First-principles data

[PBEsol] rhombohedral ZrTiFeAl3 in R3m: transverse speed of sound in a polycrystal = 4.188 km/s, elastic Debye temperature = 553.2 K